Calculated properties

gas-phase dissociative electron attachment e⁻ + SiCl2(NHtBu) → SiCl2 + NHtBu⁻
functional: r2SCAN-D4//ωB97X-D3(BJ)
remark: not checked against measurements
thermochemical threshold energy at 0 K: 2.01 eV

polar o-phase (Pca21) ZrO2 (100) film with 6 layers of metal ions and vacuum on both sides, polar axis c, 1×2 cell, bare, doped with 1 Si for Zr per 51 Å² cell, dopants in the second cation layer
functional: one-shot HSE06 on r2SCAN+rVV10 orbitals and geometries
remark: not checked against measurements; includes the doped film's leaving its phase
solution energy (taking up α-cristobalite and giving off monoclinic ZrO2): 0.610 eV per Si

GaN (wurtzite), Sb content 4.17% of cation sites, no applied stress, one SQS realization with cell contents Ga46Sb2N48, uniformly poled (one domain)
functional: r2SCAN+rVV10
remark: not checked against measurements; functionals disagree widely
piezoelectric constant e33: 0.30 C/m²

Pt atom dissolved interstitially in amorphous Ta50Si20N30, geometry-optimized from the largest cavities, site average
functional: r²SCAN
remark: a learned potential made the glass
Bader charge of Pt (at rest): -1.61 e
Bader volume of Pt (at rest): 21.9 Å³
magnetic moment of Pt (at rest): 0.0 μB
distance from Pt to its nearest atom (at rest): 2.36 Å

Li2BaMg2Si2 (space group R-3m), r2SCAN structure
functional: r2SCAN + Boltzmann transport with a constant mean free path
remark: not checked against measurements; its Fermi surface is small, so slight doping could change this greatly; it has a gap, or nearly one, in some functional, so may be no metal
transverse orbital magnetoresistance Δρ/ρ (averaged over three axes, with field times mean free path at 100 T nm): 4.8 %
transverse orbital magnetoresistance Δρ/ρ (averaged over three axes, with field times mean free path at 1000 T nm): 210 %
longitudinal orbital magnetoresistance Δρ/ρ (averaged over three axes, with field times mean free path at 100 T nm): 1.7 %
longitudinal orbital magnetoresistance Δρ/ρ (averaged over three axes, with field times mean free path at 1000 T nm): 29 %

gaseous Al(PH3), name: (phosphine)aluminium
functional: CCSD(T)//ωB97X-D3(BJ)
remark: not checked against measurements
vertical ionization energy: 5.58 eV
adiabatic ionization energy: 5.41 eV
vertical electron affinity: 0.32 eV
adiabatic electron affinity: 0.46 eV
anion vertical detachment energy: 0.57 eV

W(110) (clean surface), reaction MoF6 → MoF5* + F* at a full inhibitor layer of trimethoxy(propyl)silane (bound by Si(nPr)(OMe)3 → SiC5H13O2* + CH2O* + ½ H2; 2.0 per nm²), 1.48 nm² surface unit cell
functional: r2SCAN+rVV10
remark: not checked against measurements; from a constrained structure, not a true saddle; the inhibitors move aside, over an unknown barrier
transition-state energy (relative to the separated reactants): -2.76 eV
shift of the transition-state energy by the inhibitor (inhibited less uninhibited surface, each at its best site): 0.48 eV

gaseous TaMe2, name: dimethyltantalum
functional: binary-encounter-Bethe (BEB) theory on Hartree-Fock orbitals with an ωB97M-V threshold
remark: not checked against measurements; Hartree-Fock's electronic state may differ from DFT's
total electron-impact ionization cross section at 50 eV: 12.1 Å²
total electron-impact ionization cross section at 70 eV: 12.3 Å²
total electron-impact ionization cross section at 100 eV: 11.6 Å²
total electron-impact ionization cross section at 200 eV: 8.87 Å²
total electron-impact ionization cross section at 500 eV: 5.09 Å²
total electron-impact ionization cross section at 1000 eV: 3.06 Å²

reaction of water with Si(OH)3–CH2SiH3 (model compound for SiC or SiCO) that cleaves the Si–C linkage in aqueous solution, +2 explicit H2O, pure H2O, direct, no adduct
functional: ωB97M-V/C-PCM//B3LYP-D4
remark: this method missed its lab check
Gibbs energy barrier at 25 °C (largest rise from the reactants or any minimum reached first): 197.4 kJ/mol
log10 of the Eyring rate per bond in s⁻¹ (25 °C, in pure water): -21.8

amorphous In-Ga-Zn-O (In:Ga:Zn = 5:1:6), Ga atom (neighbours O at 1.84, 1.85, 1.86 and 1.87 Å; nearest metal Zn at 2.96 Å; 4.48 Å from the defect) at an O vacancy holding two H (charge +1; as one H on metal and a hydroxyl; the missing O was bonded to 2 In and 1 Ga; nearest metals Ga at 1.9 Å, In at 2.4 Å, In at 2.5 Å, Zn at 3.2 Å and Zn at 3.7 Å)
functional: HSE06 on r2SCAN geometries
remark: not checked against measurements; a learned potential made the glass; this method's Ga and In couplings were 30 to 70% too small in two measured radicals; the isotropic part lacks core polarization; this form is never the stable one in HSE06
isotropic ⁶⁹Ga hyperfine coupling: 73.4 MHz
principal ⁶⁹Ga hyperfine value (smallest in size): 69.8 MHz
principal ⁶⁹Ga hyperfine value (middle in size): 70.2 MHz
principal ⁶⁹Ga hyperfine value (largest in size): 80.1 MHz

gaseous TiH2⁻, quartet, anion of: titanium dihydride
functional: PBE0-D3(BJ)//ωB97X-D3(BJ)
remark: the doublet is spin-contaminated, so the true gap may differ much; a ground state's spin is unsure
electronic energy of the doublet relative to the quartet: 0.13 eV

α-cristobalite SiO2(101) with 4.9 single silanols per nm², B atom (bonded to 3 Br, and to O of the surface) of intact adsorbed BBr3, coverage 0.61 per nm²
functional: HSE06 ΔSCF on r2SCAN+rVV10 geometries
remark: not checked against measurements
core-level B 1s binding-energy shift (relative to B bonded to 3 Br in gaseous BBr3): -0.91 eV

amorphous Al2O3 with a surface OH density of 7.2 nm⁻², Mo atom (in C8H25MoN4; bonded to 4 N, and to O of the surface) of reacted Mo(NMe2)4 (turned into C8H25MoN4 (with H from the slab, on O)), adsorbed at a surface density of 0.90 × 10¹⁴ per cm²
functional: r2SCAN ΔSCF on r2SCAN+rVV10 geometries
remark: not checked against measurements; one small patch, and a learned potential made the glass; the surface is metastable, as it has a lower form; other products may be lower; less sure for a transition metal in a compound
core-level Mo 3d5/2 binding-energy shift (relative to Mo bonded to 4 N in gaseous Mo(NMe2)4): 1.09 eV
initial-state part of the Mo 3d5/2 shift (relative to Mo bonded to 4 N in gaseous Mo(NMe2)4): 1.88 eV
final-state (screening) part of the Mo 3d5/2 shift (relative to Mo bonded to 4 N in gaseous Mo(NMe2)4): -0.79 eV

Sb-substituted polar orthorhombic ZrO2 with Sb on 12.5% of cation sites and 3.12% of the O sites vacant to compensate it, σ = 0, Zr28Sb4O62 SQS (one configuration), homogeneous P reversal through Pbcm, O anions traversing the metal planes
functional: GGA-PBEsol
remark: not checked against measurements
switching barrier: 155.0 meV per formula unit
energy of the reversed state relative to the start, with the dopants left in place: 27.6 meV per formula unit
spontaneous polarization (half the charge switched along c): 74.3 μC/cm²

vacancy-compensated Co-doped HfO2 in the antipolar Pbca structure, 6.25% Co on cation sites, 3.12% V_O on O sites, fully relaxed, single Hf30Co2O62 SQS
functional: GGA-PBEsol
remark: not checked against measurements
shortest edge of the pseudocubic cell: 4.980 Å
middle edge of the pseudocubic cell: 5.063 Å
longest edge of the pseudocubic cell: 5.206 Å

gas-phase dissociative electron attachment e⁻ + SnMe2Cl2 → SnMeCl2 + CH3⁻
functional: CCSD(T)//ωB97X-D3(BJ)
remark: not checked against measurements
thermochemical threshold energy at 0 K: 2.90 eV